* reaction Ni(tmeda)Cl2* + Al(N(CH3)2)2* → Ni(tmeda)Cl* + Al(N(CH3)2)2Cl* on Al-terminated Ni2Al3(10-11), tmeda: tetramethylethylenediamine: RPBE//rev-vdW-DF2 (remark: this method puts whole depositions too far uphill) reaction energy with each species adsorbed separately -1.13 eV
* hydroxylated monoclinic-phase HfO2(-111) at 2.3 terminal plus 2.3 bridging OH per nm², reaction O-H* + O-SiCl3* → (O)2SiCl2* + HCl (later ligand exchange; following O-H* + SiCl4 → O-SiCl3* + HCl; the grafted Si is bonded to two O of the surface), 1.31 nm² supercell: HSE06-D3(BJ)//r²SCAN+rVV10 (remark: not checked against measurements; other bonds change too) reaction energy to the separated products 1.40 eV, reaction energy to the adsorbed products, before desorption 0.92 eV, desorption energy E_des of the gaseous product 0.48 eV
* hydroxylated bixbyite In2O3(111), with 3.4 bridging OH per nm², reaction O-H* + O-InCl2* → (O)2InCl* + HCl (later ligand exchange; following O-H* + InCl3 → O-InCl2* + HCl; the grafted In is bonded to one O and one OH of the surface), 1.78 nm² cell: r²SCAN+rVV10 (remark: not checked against measurements) reaction energy to the separated products 2.66 eV, reaction energy including product desorption, at the best site found 2.27 eV, reaction energy to the adsorbed products, before desorption 2.17 eV, E_des of the gaseous product 0.49 eV
* clean m-ZrO2(001), etch step F2(g) → 2 F (each on 2 Zr), with the surface's Zr-O and O-O formed, and Zr-O parted (F2 breaking its F-F bond), 1.07 nm² surface cell: r²SCAN+rVV10 (remark: not checked against measurements; other bonds change too; the surface is metastable, as it has a lower form) E(product) − E(separated reactants) -6.22 eV
* bond-breaking step HCOOH* → HCO* + OH* on Ru(10-15) with a pre-adsorbed PhEt layer of 1.8 nm⁻², 1.69 nm² cell, PhEt: ethylbenzene: RPBE//rev-vdW-DF2 (remark: not checked against measurements; an adsorbed state may be short-lived) reaction energy with each species adsorbed separately -0.84 eV
* reaction Al(CH3CH(CH2)CH3)(dmap)* → Al(CH3CH(CH2)CH3)* + dmap* on Al/Cu-terminated θ-CuAl2(101), dmap: 1-dimethylamino-2-propoxide: rev-vdW-DF2 (remark: this method puts whole depositions too far uphill) reaction energy with each species adsorbed separately 0.44 eV
* decomposition of the NH adsorbate to H and N adatoms on platinum (111): optB88-vdW//rev-vdW-DF2 (remark: not checked against measurements) reaction energy with each species adsorbed separately 0.41 eV
* the reaction SiH4* → SiH3* + H* on Si-terminated Mo3Si(110) precovered with 6.7 I per nm², 1.35 nm² cell: optB88-vdW//rev-vdW-DF2 (remark: not checked against measurements; an adsorbed state may be short-lived) reaction energy with each species adsorbed separately 0.49 eV
* the reaction CHCHCH* → C2H2* + CH* on Al-terminated NiAl(100): RPBE//rev-vdW-DF2 (remark: not checked against measurements) reaction energy with each species adsorbed separately 0.27 eV
* reaction [CH3][N]1[SiH]2[N]([CH3])[C]12[CH3]* → [CH3][N]1[Si]2[N]([CH3])[C]12[CH3]* + H* on Ni(111): RPBE//rev-vdW-DF2 (remark: not checked against measurements) reaction energy with each species adsorbed separately -0.31 eV
* the reaction Ni(PF3)2* → Ni(PF3)* + PF3* on Ni/Si-terminated NiSi(010) (axes b < a < c): rev-vdW-DF2 (remark: this method puts whole depositions too far uphill) reaction energy with each species adsorbed separately -0.63 eV
* BHCl(ads) → BCl(ads) + H(ads) on the Rh(100) surface: optB88-vdW//rev-vdW-DF2 (remark: not checked against measurements) reaction energy with each species adsorbed separately -0.84 eV
* SiCl₂CH₃* → SiClCH₃* + Cl* on the Si-terminated Mo₅Si₃(110) surface: RPBE//rev-vdW-DF2 (remark: not checked against measurements) reaction energy with each species adsorbed separately -0.75 eV
* (0001) surface of LaF3, ligand transfer F* + SiFCl3 → Cl* + SiF2Cl2, which hands Cl to a top La atom (originally bonded to 9 F), 1.33 nm² surface cell: ωB97M-V//r²SCAN+rVV10 (remark: not checked against measurements; other bonds change too) ΔE_rxn from the most strongly bound state found to the separated products 0.76 eV
* hydrogenated a-C containing 36 atom % H (C96H54 supercell), reaction C=C + HCl → C(Cl)-CH of one molecule with one C=C bond, at one 1.34 Å bond picked for a low transition state, with the attacked C bonded to 3 C, and the double bond's other C to 1 H and 2 C at angles of 119° and 126° to the bond: PBE0-D3(BJ) on r²SCAN+rVV10 geometries (remark: the same calculation in r2SCAN+rVV10 missed its lab check on reaction energies; the glass is a bond-switching model) reaction energy ΔE referenced to the isolated molecule and the bare glass, negative if favorable -0.51 eV
* 4H-SiC(0001) terminated by OH at full coverage, one per top Si atom, reaction O-H* + WF6 → O-WF5* + HF (first ligand exchange), 0.98 nm² surface cell: HSE06-D3(BJ)//r²SCAN+rVV10 with a ωB97M-V cluster correction (remark: not checked against measurements; on the hexagonally stacked one of this polytype's two terraces) energy of the separated products relative to the separated reactants 0.01 eV, reaction energy to the adsorbed product state, referenced to the separated reactants, before desorption -0.20 eV, E_des of the gaseous product 0.21 eV